First-principles data

Task: estimate the PBEsol ΔSCF on r2SCAN+rVV10 geometries result for a C atom (in C4H13N2Si; bonded to N and 3 C) of the adsorbed product of the step N-SiH2(NHtBu)* + NH2 → N-SiH(NH2)(NHtBu)* + H (earlier: SiH2(NHtBu)2 binds at N-H and loses NHtBu as tBuNH2) on β-Si3N4(0001) surface with 6.0 NH2 and 6.0 NH groups per nm² (coverage 0.67 × 10¹⁴ cm⁻²) (remark: its lab check passed, but had no case like this; the product may have lower forms).
Answer: C 1s binding energy (referenced to the vacuum level of the adsorbate-free surface, calibrated to one measured line) 290.37 eV